Calculated properties

* LuCuS$_2$ [P3m1]: DFT (r2SCAN) optical dielectric constant calculated with r2SCAN 7.68
* 2H-PbI2 [P-3m1]: DFT (r2SCAN) optical dielectric constant calculated with r2SCAN 5.72 [measured: electronic permittivity 5.9 (2H, along c)]
* AgGaTeSe [Cc]: DFT (r2SCAN) optical dielectric constant calculated with r2SCAN 8.90
* BaGaSnH [P$\bar{3}$m1]: DFT (r2SCAN) optical dielectric constant calculated with r2SCAN 17.54
* PbGa$_2$Te$_4$ [I$\bar{4}$]: DFT (r2SCAN) optical dielectric constant calculated with r2SCAN 11.15
* Tl$_4$MoO$_5$ [I4]: DFT (r2SCAN) optical dielectric constant calculated with r2SCAN 6.83
* tetragonal lead(II) tungstate: DFT (r2SCAN) optical dielectric constant calculated with r2SCAN 4.57 [measured: electronic permittivity 4.3 (single crystal, in the basal plane, 293 K, infrared reflectivity oscillator fit)]
* antimony selenoiodide (SbSeI) [P3m1]: DFT (r2SCAN) optical dielectric constant calculated with r2SCAN 11.26
* KNa(IO$_3$)$_2$ [P2$_1$]: DFT (r2SCAN) optical dielectric constant calculated with r2SCAN 3.09
* K$_2$SiSb$_2$ [Ibam]: DFT (r2SCAN) optical dielectric constant calculated with r2SCAN 7.05
* CaBiO$_2$Br [P2$_1$/m]: DFT (r2SCAN) optical dielectric constant calculated with r2SCAN 4.01
* YSc$_2$Se$_3$Cl$_3$ [P2/c]: DFT (r2SCAN) optical dielectric constant calculated with r2SCAN 5.21
* In$_3$ICl$_2$ [C2/m]: DFT (r2SCAN) optical dielectric constant calculated with r2SCAN 7.20
* TlAgTeO$_3$ [Iba2]: DFT (r2SCAN) optical dielectric constant calculated with r2SCAN 5.42
* SrAlSiH [P3m1]: DFT (r2SCAN) optical dielectric constant calculated with r2SCAN 11.29
* Ba$_4$BiAsO [I4mm]: DFT (r2SCAN) optical dielectric constant calculated with r2SCAN 8.18